Simulation summary

DFT-PBEsol run on Ba3Y4O9 in R3, rhombohedral, (0001)-plane biaxial strain: -1.2% finished: mean atomic volume = 16.4 Å3/atom
DFT-r2SCAN run on HfSi4C4Sn in Cm finished: mean atomic volume = 13.9 Å3/atom
DFT-r2SCAN run on Zn5HgSe3Te3 in P3m1, trigonal finished: mean atomic volume = 26.7 Å3/atom
DFT-r2SCAN run on ZnAl4Sb4S in R3m finished: mh* (harmonic average over directions) = 0.233 m₀
DFT-r2SCAN run on Y2WMoSn2C in Cm finished: density = 8.230 g/cm³, mean distance to the closest neighbouring atom = 2.403 angstrom, unit cell dimension a = 11.40 angstrom, b lattice parameter = 3.853 angstrom, c = 7.565 angstrom, interaxial angle β in the conventional cell = 120.9 deg
DFT-HSE06 run on AgMnTiTe4 in Imma, orthorhombic finished: magnetic moment per atom = 0.00 μB per atom
PET-OMat-S (machine-learned potential) run on LaPd4Al in Cmmm, orthorhombic finished: lowest ω_opt(Γ) (< 0 if imaginary) = 60.12 cm-1
HISS run on Zn2HfSiO6 in R3 finished: second-order elastic constant C13 = 152.5 GPa, second-order elastic constant C33 = 299.9 GPa, second-order elastic constant C44 = 120.6 GPa, Poisson's ratio (Voigt–Reuss–Hill average) = 0.286, longitudinal sound velocity vl (polycrystalline) = 7.381 km s⁻¹, aggregate shear-wave velocity VS = 4.038 km s⁻¹
DFT-r2SCAN run on Ru3Si in Fm-3m finished: magnetic moment per atom = 0.78 μB per atom
PET-OMAD-S (machine-learned potential) run on PtPdTe3Se in P3m1, trigonal finished: lowest ω_opt(Γ) (< 0 if imaginary) = 38.68 cm-1
PET-OMAD-S (machine-learned potential) run on YCuSnS3 in P21/m, monoclinic finished: lowest ω_opt(Γ) (< 0 if imaginary) = 40.25 cm-1
DFT-HSE06 run on zinc-blende magnesium selenide finished: computed minimum vertical band gap = 3.604 eV, mh* (harmonic average over directions) = 0.533 m₀; vs expt.: band gap = 4.0 eV (zincblende)
PBEsol+DMFT run on Rh21CoPt2 in Immm, orthorhombic finished: highest long-lived on-site d-electron moment in the paramagnetic (PM) phase = 1.168 μB, largest unscreened (instantaneous) d-shell local moment = 1.831 μB, m*/m_band = 1.374
RPA@r2SCAN run on LaPt in P63/mmc, hexagonal finished: enthalpy of formation = -1.06 eV per atom; vs expt.: LaPt (Cmcm): formation enthalpy = -199 kJ/mol (298 K, high temperature calorimetry)
DFT-r2SCAN run on CaLu3Se4 in Cmmm, orthorhombic, in the unit cell of CaLa3Se4 finished: D(E) averaged from about 0.2 eV below to about 0.2 eV above EF = 0.563 states/eV per atom, VRH shear modulus G = 14.84 GPa, Young's modulus E in the Hill approximation = 36.78 GPa, Poisson's ratio (Voigt–Reuss–Hill average) = 0.239, longitudinal sound velocity vl (polycrystalline) = 2.571 km s⁻¹, aggregate shear-wave velocity VS = 1.505 km s⁻¹
OFR2 run on B19 TiAu in Pmma, at 7.5 GPa (remark: doubtful) finished: magnetic moment per atom = 0.49 μB per atom